Calculated properties

Al5NiMn4 in P4/mmm; v2-sregTM; density of states within about 0.2 eV of the Fermi level: 0.486 states/eV per atom; spin polarisation near the Fermi level: -27.59 %; largest spin moment on one atom: 2.472 μB
WNbTe4, 2D slab; DFT-PBEsol; density of states within about 0.2 eV of the Fermi level: 0.714 states/eV per atom
Pd2BaSb2 in I4/mmm; MS-B86bl; density of states within about 0.2 eV of the Fermi level: 0.408 states/eV per atom
Al4Co2TaTi in Pmm2, (010) plane strained biaxially by +0.75%; DFT-r2SCAN; density of states within about 0.2 eV of the Fermi level: 0.366 states/eV per atom; energy relative to the unstrained cell: 1.342 meV/atom; mean in-plane stress, positive in tension: 2.107 GPa
AlTi2C in R3m; DFT-PBEsol; density of states within about 0.2 eV of the Fermi level: 0.350 states/eV per atom; mean Fermi velocity: 4.069 10⁵ m/s
IrMoNb2 in P4/mmm; DFT (LDA); density of states within about 0.2 eV of the Fermi level: 0.729 states/eV per atom; mean Fermi velocity: 4.147 10⁵ m/s
HfN in P63/mmc, uniaxial [0001] strain of -2.25%; DFT-r2SCAN; density of states within about 0.2 eV of the Fermi level: 0.228 states/eV per atom; energy relative to the unstrained cell: 10.36 meV/atom; uniaxial stress, positive in tension: -13.00 GPa
Hf2NaCl6 in P-31m; TASK; density of states within about 0.2 eV of the Fermi level: 0.857 states/eV per atom